r2SCAN predicts that an O atom (bonded to 2 In and 1 Ga; 3.17 Å from the defect) at interstitial H (charge -1; as a hydroxyl; nearest metals Zn at 2.5 Å, In at 2.5 Å, In at 2.6 Å, Zn at 2.6 Å and In at 3.6 Å) in a-InGaZnO4 at a low density of 5.24 g/cm³ (remark: such values missed their lab check; a learned potential made the glass; metals trap two of the electrons, and in HSE06 such forms are almost never as stable as charge +1; includes a lasting rearrangement of the glass) has a ¹⁷O quadrupolar coupling constant C_Q of 4.79 MHz and an EFG asymmetry parameter η of 0.45.